formula  symmetry  system  theory  calculated bandgap energy [eV]  experimental value
tetragonal TiRh2Sn  No. 139  (100) slab, film thickness 4.1 Å  DFT-HSE06  0.00  -
orthorhombic K2PdTe2  No. 71  -  DFT-HSE06  0.91  -
tetragonal Ti4AuZn  No. 123  (110) slab, film thickness 8.5 Å  DFT-r2SCAN  0.00  -
monoclinic barium metatitanate (BaTiO3)  No. 11  (001) slab, film thickness 12.6 Å  HISS  5.87  BaTiO3 (P4mm): band gap 3.3 eV (n-type)